| Compound | Space group | Case | Functional | Remark | Result |
|---|---|---|---|---|---|
| zinc-blende gallium phosphide | F-43m, no. 216 | Sc_Ga, q = 0 | r²SCAN | - | avg. Bader charge (4 P sites, 2.5 Å from defect center) -1.03 e; avg. Bader charge (11 Ga sites, 3.9 Å from defect center) 0.80 e; avg. Bader charge (4 P sites, 4.5 Å from defect center) -0.80 e; Q_Ga (Bader, single atom at r = 5.4 Å from the defect centre) 0.80 e |
| bare C54-phase TiSi2(001) | - | P atom (bonded to 2 Si and 2 Ti of the surface) of reacted PCl3 (split into P (on Si and Ti) and 3 × Cl (on Ti)), coverage 0.64 × 10¹⁴ cm⁻² | r²SCAN on r²SCAN+rVV10 geometries | the thin slab distorts; the surface is metastable, as it has a lower form; other products may be lower | Bader charge on P in the ground state -1.37 e; Bader charge of P with the core hole (hole charge included) -1.31 e; extra electrons in the adsorbate's Bader volumes with the core hole relative to the ground state (overestimate of charge transfer) 0.95 |